1. HfCo2P2 in Pnma: r2SCAN average volume per atom 12.7 Å^3/atom
2. HfPt2ZnSb2 in I-42d: r2SCAN average volume per atom 20.8 Å^3/atom
3. Li2PtS2 in C2/m: r²SCAN+D4 average volume per atom 16.4 Å^3/atom
4. Na2Co5O10 in P-1: r²SCAN+U average volume per atom 11.2 Å^3/atom
5. CrSi2O5 in Pmma: r²SCAN+U average volume per atom 14.1 Å^3/atom
6. TiWP2 in P63/mmc: r2SCAN average volume per atom 14.8 Å^3/atom
7. Na3Fe4O8 in P-4: r2SCAN average volume per atom 13.5 Å^3/atom
8. InAlSe3 in R3m: r²SCAN+rVV10 average volume per atom 25.3 Å^3/atom